Calculated properties

transition-state theory on optB88-vdW//r2SCAN+rVV10 run on amorphous SiO2 film surface with an areal OH density of 4.1/nm², reaction O-[C3H9Si]* + HfCl4 → O-HfCl3* + [C3H9Si]Cl at a full inhibitor layer of (dimethylamino)trimethylsilane (bound by SiMe3(NMe2) + H* → SiC3H9* + C2H7N; 2.8 per nm²), 1.45 nm² supercell, gas pressure 10 Pa (remark: not checked against measurements; one patch of a glass that a learned potential made; the slab has a lower form; with estimated vibrations) finished: common logarithm of the net per-site reaction rate in s⁻¹ at 150 °C, competition from other reactions ignored = -11.5, common logarithm of the net per-site reaction rate in s⁻¹ at 250 °C, competition from other reactions ignored = -9.5, common logarithm of the net per-site reaction rate in s⁻¹ at 350 °C, competition from other reactions ignored = -8.2